First-principles data

| Compound | Space group | Method | Remark | Formation energy from the elements [eV atom⁻¹] | experiment |
|---|---|---|---|---|---|
| LaSc₂Cu | P4mm | r²SCAN | - | 0.0 | - |
| WB₂ | R3̄m | GGA-PBEsol | - | -0.4 | - |
| Sc₂WC₂ | C2/c | GGA-PBEsol | - | -0.5 | - |
| AlB5Sb5As | Pm | PET-OMat-S (machine-learned potential) | - | 0.3 | - |
| B19 WIr | Pmma | SCAN+rVV10 | doubtful: it includes the strain energy of another functional's geometry | -0.4 | - |
| LaY₂Tl₃S₃TeSe₂ | Cm | rev-vdW-DF2 | - | -1.5 | - |
| MgLaNi₂Si₂ | P3̄m1 | HSE | doubtful: it includes the strain energy of another functional's geometry | -0.6 | - |
| CsBC | P6̄m2 | RPA@r²SCAN | doubtful: it includes the strain energy of another functional's geometry | 0.7 | - |
| InAlGa₂P₃As | Pm | r²SCAN | - | -0.5 | - |
| NbNi₅ | Cmmm | MACE-MPA-0 (machine-learned potential) | - | -0.2 | - |
| Lu₃RhNi₂ | P4/mmm | GGA-PBEsol | - | -0.6 | - |
| Mg6Zn2N | P4/mmm | vdW-DF | doubtful: it includes the strain energy of another functional's geometry | -0.3 | - |
| CaOs₂Al₃ | P4/mmm | TM | - | -0.3 | - |
| MgCd₂HgSe₄ | I4̄2m | OFR2 | - | -0.7 | - |
| hexagonal VSi₂ | - | optB88-vdW | doubtful: it includes the strain energy of another functional's geometry | -0.3 | formation enthalpy = -122.2 kJ/mol, or -0.4222 eV/atom (hexagonal, 298 K) |
| MgBi₂Te₄ | R3̄m | HSE06+D3(BJ) | - | -0.5 | - |
| Sc₂InAlN₄ | P3m1 | rSCAN | doubtful: it includes the strain energy of another functional's geometry | -1.3 | - |
| SrAu₄P₂ | R3̄m | r²SCAN+D3(BJ) | - | -0.3 | - |
| SnTaNbO₆ | Cm | r²SCAN | - | -2.6 | - |
| Sn₂TiSe₆ | C2/m | HSE06+D3(BJ) | - | -0.7 | - |
| Rb2Li2SiO4 | C2/m | SCAN | doubtful: it includes the strain energy of another functional's geometry | -2.0 | - |
| Rb2NaAlH6 | Fm-3m | PBEsol+D3(BJ) | doubtful: it includes the strain energy of another functional's geometry | -0.3 | - |
| NbW2Au3 | P4/mmm | GGA-PBEsol | - | 0.2 | - |
| MgCaRh₂Ge₂ | P4mm | LDA | - | -0.7 | - |
| HgCuSTe | R3m | MACE-MPA-0 (machine-learned potential) | - | -0.1 | - |
| Na₂AgAuSe₂ | P6̄m2 | PET-OMat-S (machine-learned potential) | - | -0.6 | - |
| MgRhCu₂ | I4̄m2 | r²SCAN | - | -0.1 | - |
| ZrNbAl₃Ga | R3m | HSE | - | -0.5 | - |
| Li2HgSnTe4 | I-42m | GGA-PBEsol | - | -0.4 | - |
| Al₆P₃AsSb₂ | P3m1 | GGA-PBEsol | - | -0.3 | - |
| Ti₂InC | R3m | PET-OMat-S (machine-learned potential) | - | -0.7 | - |
| Sc3Ir3Co3AlIn2 | Imm2 | GGA-PBEsol | - | -0.6 | - |